DFT results

## trigonal Ag2Cu3In in P3m1, no. 156, Zn on the Ag site (site 3 of 4), 1 out of 16
PET-OMat-S (machine-learned potential) results
remark: doubtful: the cells may differ in a second way, such as a distortion that only some of them made, so their differences needn't come from the stated change
substitution energy E_sub: -0.39 eV

## rhombohedral Ta2W3 in R-3m, no. 166, neutral vacant W site (next to 4 Ta and 4 W), 35-atom simulation cell, Ta-rich chemical potentials
GGA-PBEsol results
defect formation enthalpy ΔH_f: 4.17 eV

## (110) tetragonal HfZr4C4N surface in I4/mmm, no. 139, film thickness 4.6 Å
HSE results
DOS near E_F (about ±0.2 eV): 0.209 states/eV per atom

## rhombohedral TiW3 in R-3m, no. 166
r²SCAN results
DOS near E_F (about ±0.2 eV): 0.847 states/eV per atom
average Fermi velocity: 4.776 10⁵ m/s

## zinc blende gallium(III) phosphide in F-43m, no. 216, Pt on the Ga site, 1 out of 27
OFR2 results
remark: doubtful
net magnetic moment of the simulation cell (spin only): 0.248 Bohr magnetons
maximum site-projected spin moment: 0.064 Bohr magnetons

## Co3Pt4Ni2, (100) surface slab, ca. 8 Å thick, in the ordered crystal's own setting, outermost Pt sites occupied by Cu
HSE results
net magnetic moment μ: 1.01 μB/atom

## orthorhombic Mo2Ir5Pt in Amm2, no. 38
r2SCAN+SOC results
DOS near E_F (about ±0.4 eV): 0.726 states/eV per atom

## Ni6ZnGa8 in R-3
N12 results
remark: doubtful: it includes the strain energy of another functional's geometry
formation enthalpy: -0.49 eV per atom

## orthorhombic Zn2CuAg in Imma, no. 74
r²SCAN results
mean interatomic distance between copper and its 12 nearest neighbouring atoms: 2.715 angstrom

## tetragonal SrMg2N2 in P4mm, no. 99
HSE06@PBE results
calculated largest E_g near the Fermi energy: 2.184 eV
calculated HOMO-LUMO energy gap ΔE_HL: 2.184 eV

## (010) monoclinic PtPdTe2Se2 surface in Pc, no. 7, film thickness 13.0 Å
SevenNet-0 (machine-learned potential) results
surface energy per unit area: 0.10 J m-2

## tetragonal HfUN2 in P4/mmm, no. 123
MACE-MPA-0 (machine-learned potential) results
atomic volume: 13.1 Å^3/atom